{"compound": "double perovskite Ca2FeMoO6", "method": "r2SCAN+U", "density [g/cm³]": 4.73}